With r²SCAN, we obtain for a (110)-oriented cubic SbNa₃ surface (film thickness 10.7 Å) a surface energy of 0.40 J m⁻².
Calculations on trigonal Si₄Ge₂CSn (P3m1) with PBEsol yield a mean density of states in a window of roughly ±0.4 eV centred on EF of 0.190 states/eV per atom and a formation energy referenced to the P3m1 phases of Si₄Ge₃Sn and Si₄C₃Sn of 236.7 meV per atom.
Calculations on rhombohedral GeBiSbS₄ (R3m) with rVV10 yield a lattice constant a of 3.991 Å, a unit-cell parameter c of 37.51 Å, a density ρ of 5.118 g/cm3, an average distance from each atom to its closest neighbor of 2.739 Å and a Ge–neighbour distance averaged over the 6 closest atoms of 2.768 Å.
Calculations on the (100) surface of rutile CrO2 (P42/mnm) (11.0 Å film) with PBEsol yield a total magnetic moment per atom of 0.67 μB per atom.
Calculations on cubic AuGa₂ (Fm3̄m) with PBEsol yield a mean density of states in a window of roughly ±0.2 eV centred on EF of 0.327 states/eV per atom and a ⟨vF⟩ of 11.27 10⁵ m/s.
Calculations on a (001)-oriented orthorhombic Ti₃CN₂ surface (Immm) (film thickness 13.6 Å) with PBE yield a surface energy of 2.58 J m⁻².
With HSE06@PBE, we obtain for a (110)-oriented β-SiC surface (d_slab = 9.3 Å, hydrogen termination) a calculated direct band gap of 2.970 eV. In experiments on bulk SiC (3C, F-43m), the smallest direct gap is 6.0 eV (298 K).
With r²SCAN, we obtain for a (110)-oriented tetragonal Fe₂CoNi surface (P4/mmm) (film thickness 4.1 Å) a total magnetic moment per atom of 2.12 μB per atom.
Calculations on a (001)-oriented rock salt NbC surface (Fm3̄m) (film thickness 8.9 Å) with PBEsol yield a workfunction of 3.67 eV. When NbC (Fm-3m) is measured, the work function is 4.02 eV (298 K).
Calculations on enargite-type Cu₃PS₄ with WC yield a calculated largest eigenvalue gap in the neighborhood of the Fermi level of 1.130 eV and a calculated highest occupied to lowest unoccupied eigenvalue gap of 1.130 eV.
Calculations on a (010)-oriented monoclinic PtNiGeSi surface (P2₁/m) (film thickness 3.6 Å) with PBE yield a surface energy of 0.99 J m⁻².
Calculations on orthorhombic W₂MoSi₆ (C222) with r²SCAN yield a lattice constant a of 4.582 Å, a b of 7.940 Å and a unit-cell parameter c of 6.602 Å.